## clean β-Ga2O3(010) surface, surface Ga atom (bonded to 4 O, and to Cl of the adsorbate; 0.3 Å below the adsorbate-free surface's top heavy atom) beside reacted ZrCl4 (split into Cl3Zr (on Ga and O) and Cl (on Ga)), adsorbed at a surface density of 0.73 × 10¹⁴ per cm²
r²SCAN+rVV10 results
remark: the surface is metastable, as it has a lower form; other products may be lower
smallest bond length d(Ga–O): 1.88 Å
distance from Ga to its farthest bonded O neighbor: 2.01 Å
Ga–Cl bond length to the adsorbate: 2.26 Å